First-principles data

Compound  Symmetry  Functional  Density [g/cm³]  Energy above competing phases [meV/atom]  Cohesive energy [eV/atom]  States at Fermi level [per eV per atom]
MnFeCoAs  F4̄3m  r2SCAN  8.82  279  3.93  0.39
Hf₃Ti₂Pt₃C  P6₃/mcm  r2SCAN  14.10  30  6.95  0.54